Computed values

Q: What does HISS give for the (11-20) surface of RbMgCrBr6 (space group P312) (13.3 Å film)?
A: The electron affinity (EA) is 5.00 eV.

Q: What does r2SCAN give for a (10$\bar{1}$0)-oriented surface of LaNiP$_{2}$Sc (space group #186) (3.5 Å film)?
A: The electron affinity (EA) is 2.54 eV.

Task: estimate the HSE12 result for a neutral S-site vacancy (next to 1 Sn and 2 W) in a sheet of MoS$_{6}$SnW (27-atom cell) (remark: doubtful: the k-mesh, or the interpolation on it, may be too coarse).
Answer: electron affinity (EA) 4.60 eV

Q: What does r2SCAN give for a (1 0 0)-oriented surface of tetragonal Cl$_{3}$CsSr (7.8 Å film)?
A: The electron affinity (EA) is 1.48 eV.

Task: estimate the HSE06 result for a two-dimensional crystal of CuC$_{4}$N$_{2}$H$_{4}$Cl$_{2}$.
Answer: electron affinity (EA) 3.80 eV

Task: estimate the optB88-vdW result for a (11$\bar{2}$0)-oriented surface of Al$_{4}$AsPSb$_{2}$ (space group #156) (6.2 Å film).
Answer: electron affinity (EA) 4.47 eV

Q: What does r2SCAN give for the (11-20) surface of CaSnTeO6 (space group P312) (7.9 Å film)?
A: The electron affinity (EA) is 5.28 eV.

Q: What does PBEsol give for the (100) surface of BeZn3S4 (space group I-42m) (5.2 Å film)?
A: The electron affinity (EA) is 5.18 eV.

Q: What does PBEsol give for a slab model of the (010) surface of Cd$_{4}$S$_{5}$Zn (about 10 Å thick ({110} on the underlying cubic axes), with Se for the outermost S)?
A: The electron affinity (EA) is 4.24 eV.

Q: What does PBEsol give for a (1 0 0)-oriented surface of MnO$_{4}$Ti (space group #119) (7.4 Å film)?
A: The electron affinity (EA) is 5.82 eV.

Task: estimate the HSE06 result for a (1 0 0)-oriented surface of NaO (space group #71) (12.5 Å film).
Answer: electron affinity (EA) 1.06 eV

Task: estimate the r²SCAN+D4 result for a two-dimensional crystal of AsClSe (space group #186) (1 layer) (remark: doubtful).
Answer: electron affinity (EA) 5.31 eV

Task: estimate the HSE06 result for a (0001)-oriented surface of tysonite-type BiF$_{3}$ (10.7 Å film).
Answer: electron affinity (EA) 3.02 eV

Task: estimate the PBEsol result for the (11-20) surface of KTlI2 (space group R-3m) (12.3 Å film).
Answer: electron affinity (EA) 2.41 eV

Task: estimate the GAM result for the (100) surface of Ag2SnS2Te (space group Cmc21) (12.3 Å film).
Answer: electron affinity (EA) 4.02 eV

Task: estimate the r2SCAN result for a slab model of the (010) surface of Fe$_{2}$O$_{7}$P$_{2}$ (about 12 Å thick, with Sn for the outermost Fe).
Answer: electron affinity (EA) 3.19 eV

Q: What does rVV10 give for a two-dimensional crystal of Se$_{2}$Si (space group #115) (2 layers)?
A: The electron affinity (EA) is 4.09 eV.

Q: What does LDA give for a (0 1 0)-oriented surface of Al$_{2}$As$_{3}$B (space group #44) (22.8 Å film)?
A: The electron affinity (EA) is 4.13 eV.

Task: estimate the HSE06 result for a two-dimensional crystal of Ag$_{2}$Se$_{4}$W (space group #121) (1 layer).
Answer: electron affinity (EA) 3.71 eV

Task: estimate the PBEsol result for a (1 0 0)-oriented surface of CsNaS$_{2}$Zn (space group #15) (10.0 Å film).
Answer: electron affinity (EA) 3.00 eV

Q: What does PBEsol give for a (1 0 0)-oriented surface of AsPSr$_{2}$Zn (space group #36) (8.4 Å film)?
A: The electron affinity (EA) is 2.57 eV.

Q: What does PBEsol+D3 give for the (010) surface of CdZnS2 (space group Cm) (7.9 Å film)?
A: The electron affinity (EA) is 3.88 eV.

Task: estimate the LDA result for a (11$\bar{2}$0)-oriented surface of C$_{2}$CsPtRb (space group #156) (8.2 Å film).
Answer: electron affinity (EA) 2.02 eV

Task: estimate the PBEsol result for a (0 0 1)-oriented surface of Cd$_{2}$CuO$_{8}$P$_{2}$ (space group #2) (13.0 Å film).
Answer: electron affinity (EA) 5.48 eV